First-principles data

crystal	symmetry	method	result
Ca2Pd2Zn	C2/m	DFT-PBEsol	density of states within about 0.4 eV of the Fermi level 0.402 states/eV per atom
orthorhombic Fe6In5Pb	No. 71	SOGGA11	density of states within about 0.4 eV of the Fermi level 0.771 states/eV per atom; spin polarisation near the Fermi level -40.92 %; largest spin moment on one atom 2.046 μB; energy of mixing from FeIn and FePb in the P6/mmm structure -26.06 meV/atom
hexagonal N3Nb2Zr	No. 187	DFT-HSE06	density of states within about 0.4 eV of the Fermi level 0.227 states/eV per atom
tetragonal AuRh3Ta4	No. 139	DFT-HSE06	density of states within about 0.4 eV of the Fermi level 0.583 states/eV per atom; shear modulus (Hill average) 94.78 GPa; Young's modulus (Hill average) 252.6 GPa; highest zone-centre vibration of the computed cell 227.4 cm⁻¹; energy of mixing from TaRh and TaAu in the P4/mmm structure 15.62 meV/atom; Poisson's ratio (Hill average) 0.333